Calculated properties

Task: estimate the rev-vdW-DF2 result for Cd(In) (site 2 of 4) in Al3 Ga1 In4 N8 in Pm, No. 6 (1-in-8 replacement) (remark: doubtful: it includes the strain energy of another functional's geometry).
Answer: substitutional energy 2.02 eV

Task: estimate the N12 result for the (110) In3 N1 P2 surface in Cmc2_1, No. 36 (film 7.7 angstroms in thickness).
Answer: E_vac − E_VBM 5.12 eV

Q: What does r²SCAN+SOC give for Au2 Sr1 Zn2 in I4/mmm, No. 139?
A: The enthalpy of formation is -0.57 eV per atom.

Q: What does HSEsol give for the (11-20) Ac1 Bi2 K1 Li2 surface in P-3m1, No. 164 (film 9.8 angstroms in thickness)?
A: The E_vac − E_VBM is 3.72 eV.

Q: What does hybrid DFT (HSE06) give for Mn(Ti) in LN-type ZnTiO3 (1-in-8 replacement)?
A: The calculated largest energy gap near the Fermi level is 3.408 eV, the calculated E_gap (HOMO-LUMO) is 3.408 eV, the total spin moment m_s of the cell is 3 μB and the largest local magnetic moment (spin contribution) is 2.736 μB.
Measurements on undoped ZnTiO3 (R-3) find a band gap of 3.06 eV.

Q: What does DFT (r2SCAN) give for neutral v(Si) (site 7 of 7) in C5 Si7 in Pm, No. 6 (in the carbon-rich limit, using a cell of 24 atoms)?
A: The defect formation energy is 1.45 eV.

Task: estimate the DFT-PBEsol result for HfTa2WC4 in Cm.
Answer: B_0 331 GPa

Q: What does SCAN+rVV10 give for ordered Sr0.75Ca0.25Al2 in R3m, No. 160?
A: The density of states within about 0.4 eV of the Fermi energy is 0.516 states/eV per atom.

Task: estimate the DFT-PBEsol result for the (010) Ca1 Mg5 Sn6 surface in C2/m, No. 12 (film 7.2 angstroms in thickness).
Answer: surface energy 0.63 J m-2

Task: estimate the hybrid DFT (HSE06) result for the (010) Cd2 Hg2 S5 Zn1 surface in Cm, No. 8 (film 4.1 angstroms in thickness).
Answer: average nearest-neighbor distance 2.383 Å, geometric slab thickness excluding atomic radii 2.631 Å and closest atom–atom distance 2.258 Å

Q: What does DFT (r2SCAN) give for the (110) Ir5 Pt1 surface in P4/mmm, No. 123 (film 7.7 angstroms in thickness) (remark: doubtful)?
A: The density of states within about 0.2 eV of the Fermi energy is 1.401 states/eV per atom.

Task: estimate the DFT (LDA) result for Ca1 Hf4 Zn5 in P4/mmm, No. 123 (remark: doubtful: it includes the strain energy of another functional's geometry).
Answer: enthalpy of formation -0.14 eV per atom

Task: estimate the BLYP result for Nb(Ti) in antiferrodistortive SrTiO3 (1-in-8 replacement) (remark: doubtful: it includes the strain energy of another functional's geometry).
Answer: substitutional energy 1.31 eV

Task: estimate the MS2 result for Al1 Te1 in Fm-3m, No. 225.
Answer: density of states within about 0.4 eV of the Fermi energy 0.418 states/eV per atom

Task: estimate the DFT (r2SCAN) result for Ta(Nb) in Nb1 Te8 Zr3 in R-3m, No. 166 (1-in-4 replacement) (remark: doubtful: it includes the strain energy of another functional's geometry).
Answer: substitutional energy 0.26 eV

Q: What does DFT (LDA) give for the (100) Ge1 Sb1 V1 surface in P4/nmm, No. 129 (film 5.4 angstroms in thickness) (remark: doubtful: it includes the strain energy of another functional's geometry)?
A: The surface energy is 1.71 J m-2.

Q: What does MACE-MPA-0 (machine-learned potential) give for Al3 Zr5 in Fmmm, No. 69?
A: The cell volume per atom is 20.3 Å^3/atom.

Q: What does hybrid DFT (HSE06) give for Sc substituting for Ta (4-fold site) in Ta3Si in P1 (1 in 24) (remark: doubtful: it includes the strain energy of another functional's geometry)?
A: The substitutional energy is 0.17 eV.

Q: What does HSEsol give for the (010) In1 N6 Sc2 Y3 surface in Cmmm, No. 65 (film 21.3 angstroms in thickness)?
A: The calculated band gap is 1.29 eV.

Q: What does DFT-PBEsol give for S substituting for N (site 1 of 4) in GeSiN2O in Pc (1 in 16) (remark: doubtful: two programs disagree under PBEsol)?
A: The substitutional energy is 3.48 eV.

Q: What does hybrid DFT (HSE06) give for the (100) B2 Fe2 Gd1 surface in I4/mmm, No. 139 (film 5.4 angstroms in thickness)?
A: The net magnetization is 2.18 μB per atom.

Q: What does WC give for the (001) Ge1 Ru1 Si1 surface in P4/nmm, No. 129 (film 10.7 angstroms in thickness) (remark: doubtful: it includes the strain energy of another functional's geometry)?
A: The surface energy is 1.16 J m-2.

Q: What does hybrid DFT (HSE06) give for Bi2 F2 O1 S1 in Pmc2_1, No. 26?
A: The calculated smallest direct gap is 3.347 eV and the hole effective mass m_h* harmonically averaged over directions is 1.232 m_0.

Task: estimate the PBEsol+DMFT result for Al2 Co1 Hf2 Ir2 Ni1 in P-4m2, No. 115.
Answer: highest long-lived on-site d-electron moment in the paramagnetic (PM) phase 0.705 μB and maximum short-time (τ = 0) d-shell moment 1.518 μB